Rb₂TeCl₄Br₂ (I4/mmm) (+1.6% [110] uniaxial strain) was studied in HSE06, where its calculated direct gap Eg,dir equals 3.332 eV and its directionally averaged hole effective mass (harmonic mean) equals 1.367 m0.